First-principles data

* ScGaAl₂O₆ (R3), Ga-site Si, site fraction 1/4: LDA ΔE_sub 1.00 eV
* HfZr3Si4S4 (I4mm), Se substituting for S (next to 5 Zr), 1 in 8: PET-OMat-S (machine-learned potential) ΔE_sub 0.55 eV
* TiSiC2 (R3m), Sb substituting for Si, under -1% of biaxial strain in the (0001) plane (on the ordered crystal's own axes), 1 in 16: PET-OMat-S (machine-learned potential) ΔE_sub 2.07 eV
* Pb₃ZrTi₂O₉ (Pmm2), Pb-site Ag (site 2 of 2), site fraction 1/6: LDA (remark: doubtful: it includes the strain energy of another functional's geometry) ΔE_sub 3.46 eV
* IGZO (InGaZnO₄) (R3m), Ga-site Hg, site fraction 1/4: PBEsol ΔE_sub 5.61 eV
* TaSiC₂ (R3m), Si-site P, site fraction 1/7: MACE-MPA-0 (machine-learned potential) ΔE_sub 0.79 eV
* BaCaTi₂O₆ (Amm2), Ba-site Sr, site fraction 1/4: r²SCAN+rVV10 ΔE_sub -0.24 eV
* CdZn₂S₃ (I4̄m2), S-site Cl (next to 2 Cd and 2 Zn), site fraction 1/15: r²SCAN+D3(BJ)-ATM (remark: doubtful: it includes the strain energy of another functional's geometry) ΔE_sub 1.49 eV
* Sc2ZrAs2S2 (Pmmm), Se substituting for S (next to 2 Sc and 2 Zr), 1 in 8: PBEsol ΔE_sub 0.35 eV
* rutile GeO2 (P42/mnm), Ag substituting for Ge, under -2% of biaxial strain in the (001) plane, 1 in 8: SevenNet-l3i5 (machine-learned potential) ΔE_sub 7.07 eV
* Mg₄ZnO₅ (R3̄m), Zn-site Li, site fraction 1/4: SevenNet-l3i5 (machine-learned potential) ΔE_sub -0.50 eV
* Mo₃Al₈ (C2/m), Al-site Ge (site 1 of 4), site fraction 1/24: r²SCAN ΔE_sub 0.86 eV
* GeSi₂N₄ (P2₁/m), N-site C (site 2 of 4), site fraction 1/16: LDA ΔE_sub 4.28 eV
* MgTe (Cmc21), Bi substituting for Te, under +1.5% of biaxial strain in the (10-10) plane, 1 in 16: MACE-MPA-0 (machine-learned potential) ΔE_sub 1.90 eV
* Si2CGe (R3m), B substituting for C (site 2 of 2), 1 in 8: PBEsol ΔE_sub -0.91 eV
* sodium bifluoride (NaHF₂) (R3̄m), Na-site Ca, site fraction 1/8: optB86b-vdW (remark: doubtful: it includes the strain energy of another functional's geometry) ΔE_sub 0.47 eV